DFT results

Cu2O3Si (space group P-42m)
functional: HSE06
atomic volume: 26.6 A^3/atom

Ta3VOs4Ir4Zn4 (space group P-43m)
functional: r2SCAN
magnetization M: 0.00 μ_B/atom

B4Nb3Re2Ti (space group Amm2), (102) surface plane
functional: r2SCAN
γ_surf: 3.43 J/m^2

Ta2Co3Rh3 (space group Im-3m), double counting: fixed, kelvin: 600
functional: r2SCAN+DMFT at 600 K with a fixed double counting, paramagnetic
Eg (DMFT, paramagnetic): 0.0 eV
correlation-induced mass enhancement calculated with DMFT: 1.39
Sommerfeld constant per formula unit calculated within DMFT: 17.1 mJ/(mol K²)
largest long-lived local moment along one axis in paramagnetic DMFT: 0.25 Bohr magnetons
maximum DMFT instantaneous local moment √⟨m_z²⟩: 1.44 Bohr magnetons

GeNb2Te4 (space group P21/c)
functional: HSE06
theoretical minimum direct band gap: 0.50 eV
theoretical band gap with SOC: 0.17 eV

K2Hg (space group P63/mmc), (10-12) surface
functional: r2SCAN+rVV10
work function Φ: 2.13 eV

Ag3Al2O12V3 (space group Ia-3d), (100) surface plane
functional: r2SCAN
γ_surf: 0.84 J/m^2

In19As14Te7 (space group P31m)
functional: r2SCAN
bulk modulus B0: 37 GPa

La2Ir3Al9 (space group Cmcm), (010) surface
functional: r2SCAN
γ_surf: 1.61 J/m^2

Cu3Sb2Sn2 (space group P-3m1)
functional: r2SCAN
mass per unit volume: 7.77 g cm⁻³
cohesive energy of the solid: 3.27 eV/atom
total DOS at the Fermi energy: 0.37 per eV per atom

As6B7Ge6N7 (space group P-6)
functional: r2SCAN
mass per unit volume: 3.84 g cm⁻³
E_hull (compound itself excluded from the hull): 14 meV per atom
cohesive energy of the solid: 5.27 eV/atom

CaF4LaO4PZn (space group C2)
functional: r2SCAN
E_f: -3.31 eV/atom

Ni4Pd2In2N (space group I4/mmm), (112) surface, no spin
functional: r2SCAN
γ_surf: 1.49 J/m^2

Ba2O7Sr2 (space group Pmma)
functional: G0W0 with the Bethe-Salpeter equation (from r2SCAN)
theoretical G0W0+BSE optical gap: 4.51 eV
G0W0-BSE energy of the first direct exciton: 4.51 eV
theoretical exciton binding energy Eb accounted for in the optical band gap: 0.91 eV

Al2Ir (space group Fm-3m), (331) surface plane
functional: r2SCAN
γ_surf: 1.54 J/m^2

4H-Si (space group P63/mmc)
functional: HSE06
theoretical band-gap energy: 1.12 eV
observed: Si (diamond structure, Fd-3m): band gap 1.12 eV

AlBa3N3 (space group P21/c)
functional: r2SCAN+rVV10
E_f: -0.97 eV/atom

TaW3 (space group C2/m)
functional: PBEsol
bulk modulus B0: 294 GPa

Ni2Pt3Ag2 (space group I4/mmm)
functional: r2SCAN
E_f: -0.08 eV/atom

O48OsSi15Ti8 (space group P1)
functional: r2SCANh
atomic volume: 11.7 A^3/atom

AlLuTe3 (space group Cmc21)
functional: HSE06+D3
theoretical minimum direct band gap: 1.49 eV
theoretical band gap with SOC: 1.21 eV
mass per unit volume: 6.19 g cm⁻³
E_hull (compound itself excluded from the hull): 17 meV per atom

Nb (space group P42/mnm)
functional: r2SCAN
shear elastic modulus: 33 GPa
Young's modulus: 92 GPa
observed: Nb (Im-3m): Young's modulus 103 GPa; Nb (bcc, Im-3m): shear modulus 36.7 GPa

BePd2Ti (space group Fm-3m), (111) surface plane
functional: r2SCAN
γ_surf: 1.86 J/m^2

Pt2As (space group P63/mmc), (0001) surface
functional: r2SCAN
work function Φ: 5.13 eV